| Formula | Symmetry | Case | Functional | Remark | Result | lab value |
|---|---|---|---|---|---|---|
| free-standing (100) slab of polar orthorhombic (Pca21) ZrO₂ with 8 cation layers | - | polar axis [001], H₂O-covered surfaces (2 H₂O/26 Å² each) | LDA on r2SCAN+rVV10 geometries | the same calculation in r2SCAN+rVV10 missed its lab check | surface energy (mean of both faces, relative to the crystal and free H2O at 0 K) -0.48 J/m²; energy change from the bare film (per H2O taken up, negative if favorable) -1.786 eV | - |
| free-standing (011) slab of polar orthorhombic (Pca21) Hf₀.₅Zr₀.₅O₂ with 8 cation layers | - | polar axis c, Hf and Zr in alternate planes, in-plane lattice relaxed, with areas as cut, with 1 × (OH⁻ added on the positive face and H⁺ added on the negative face) per 37 Å² cell | HSE06 on r2SCAN+rVV10 geometries | not checked against measurements | surface energy (mean of both faces, relative to the crystal and free H2O at 0 K) 1.05 J/m²; energy relative to the bulk monoclinic (P21/c) phase and free H2O at 0 K 373.0 meV per cation; energy of the crystal that it was cut from relative to the bulk monoclinic (P21/c) phase 66.5 meV per cation | - |
| theta-Al₂O₃ (100) slab model (space group C2/m, 6 cation layers, no substrate) | - | indexed on a 11.8 × 2.9 × 5.6 Å cell, 2×1 cell, with 2 × (O replaced by NH) on each face per 33 Å² cell | r2SCAN+rVV10 | not checked against measurements | surface energy (mean of both faces, relative to the crystal and free NH3 and H2O at 0 K) 2.09 J/m²; energy relative to the bulk α (corundum, R-3c) phase and free NH3 and H2O at 0 K 431.0 meV per cation; energy of the crystal that it was cut from relative to the bulk α (corundum, R-3c) phase 76.9 meV per cation; energy change from the bare film (per O replaced by NH, taking up NH3 and giving off H2O, negative if favorable) 1.109 eV | - |
| a free-standing (110) film of 5 cation layers cut from monoclinic (P21/c) HfO2 | - | bare | LDA on r2SCAN+rVV10 geometries | not checked against measurements | surface energy (mean of both faces) 1.98 J/m²; energy relative to the bulk monoclinic (P21/c) phase 936.8 meV per cation; magnitude of the difference between its faces' vacuum levels 0.05 eV | - |
| unsupported (001) thin film of brookite-phase TiO₂ with 6 cation layers | - | indices in the a, b, c = 9.2, 5.4, 5.1 Å setting, adsorbate-free | r2SCAN+rVV10 | not checked against measurements | surface energy (mean of both faces) 1.41 J/m²; magnitude of the difference between its faces' vacuum levels 0.00 eV | - |
| Al3Sc | Pm-3m | (110) surface, outer planes as cut: Al2/AlSc/Al2/AlSc at depths of 0.0/1.4/2.9/4.3 Å | r2SCAN+rVV10//rev-vdW-DF2 | not checked against measurements | surface energy (at mid-range chemical potentials) 1.63 J/m² | - |
| Ta | Im-3m | (310) surface, unreconstructed, vicinal to (110) | DFT (PBEsol) | not checked against measurements | surface energy 2.80 J/m² | Ta (bcc, Im-3m): mean surface energy = 2.8 J/m² |
| substrate-free film of 6 cation layers cut parallel to (101̄0) from a wurtzite-type ZnO crystal (P63mc) | - | before adsorption | PBEsol on r2SCAN+rVV10 geometries | not checked against measurements | surface energy (mean of both faces) 1.00 J/m²; energy relative to the bulk wurtzite (P63mc) phase 174.7 meV per cation; magnitude of the difference between its faces' vacuum levels 0.01 eV | - |
| orthorhombic ScSi(130) surface | Cmcm | outer planes as cut: Si/Sc/Sc/Si at depths of 0.0/0.4/0.8/1.2 Å, axes: 4.0 × 9.9 × 3.7 Å | r2SCAN+rVV10//rev-vdW-DF2 | not checked against measurements | surface energy 1.89 J/m² | - |
| free-standing (100) nanosheet of β-Ga₂O₃ (C2/m) containing 6 layers of cations | - | indexed with a = 12.2 Å, b = 3.0 Å, c = 5.8 Å, (2×1) slab, each surface with 4 adsorbed HF per 35 Å² | LDA on r2SCAN+rVV10 geometries | not checked against measurements | surface energy (mean of both faces, relative to the crystal and free HF at 0 K) -1.19 J/m²; energy relative to the bulk β (C2/m) phase and free HF at 0 K -218.3 meV per cation; energy change from the bare film (per HF taken up, negative if favorable) -1.082 eV | - |
| free-standing (01-11) film of 6 cation layers cut from hexagonal (P-3m1) La2O3 | - | indexed with a = 3.9 Å, b = 3.9 Å, c = 6.1 Å, (2×1) slab, each surface with 3 adsorbed HCl per 55 Å² | LDA on r2SCAN+rVV10 geometries | not checked against measurements | surface energy (mean of both faces, relative to the crystal and free HCl at 0 K) -0.95 J/m²; energy relative to the bulk hexagonal (P-3m1) phase and free HCl at 0 K -270.4 meV per cation; energy change from the bare film (per HCl taken up, negative if favorable) -2.055 eV | - |
| substrate-free film of 3 cation layers cut parallel to (0001) from a wurtzite-type AlN crystal (P63mc) | - | 2×2 cell, with 1 × (N³⁻ added on the positive face and N³⁻ taken off on the negative face) per 33 Å² cell | r2SCAN+rVV10 | not checked against measurements; unsure, as the film's gap is nearly or fully closed in r2SCAN+rVV10 | surface energy (mean of both faces) 3.58 J/m²; energy relative to the bulk wurtzite (P63mc) phase 1241.4 meV per cation; vacuum level at the polarization's positive face minus that at its negative face -0.14 eV | - |
| orthorhombic PtSi(111) surface | Pnma | outer planes as cut: Si/Pt/Pt/Si at depths of 0.0/0.8/1.1/1.9 Å, axes: 5.7 × 3.6 × 6.0 Å | r2SCAN+rVV10//rev-vdW-DF2 | not checked against measurements; the surface reconstructs far from this termination | surface energy 1.74 J/m² | - |
| Al3Ti | I4/mmm | (213) surface, outer planes as cut: Al/Ti/Al/Al at depths of 0.0/0.4/0.7/1.1 Å, axes: 3.8 × 3.8 × 8.6 Å | optB88-vdW//rev-vdW-DF2 | not checked against measurements | surface energy (at mid-range chemical potentials) 1.87 J/m² | - |